At the HISS level, GaHf<sub>2</sub>Mn<sub>3</sub> (space group #166) ((0001) in-plane biaxial strain of +1%) shows a density of states within about 0.2 eV of the Fermi level of 0.461 states/eV per atom, an energy relative to the unstrained cell of 3.819 meV/atom and a mean in-plane stress, positive in tension of 4.225 GPa.
According to r2SCAN, ReB2 (space group R-3m) (+1.6% biaxial strain in the (10-10) plane, other dimensions held) has a density of states within about 0.2 eV of the Fermi level of 0.283 states/eV per atom, an energy relative to the unstrained cell of 11.54 meV/atom and a mean in-plane stress, positive in tension of 12.41 GPa.